DFT results

- amorphous InGaZnO4 (a-InGaZnO4), O atom (bonded to 2 In and 1 Zn; to 2 In and 1 Ga without the defect; 1.48 Å from the defect) at interstitial H (charge +1; as a hydroxyl; nearest metals Ga at 2.3 Å, Zn at 2.6 Å, In at 2.8 Å, In at 2.9 Å and In at 3.0 Å): LAK on r2SCAN geometries (remark: such values missed their lab check; a learned potential made the glass; includes a lasting rearrangement of the glass) quadrupole coupling C_Q of ¹⁷O 3.90 MHz